Compound  Symmetry  System  Theory  Remark  Near-Fermi-level density of states (DOS, window half-width ≈ 0.2 eV) [states/eV per atom]
Ni3Si  Pm-3m  on the lattice of Ni3Ge  revTPSS  doubtful  0.490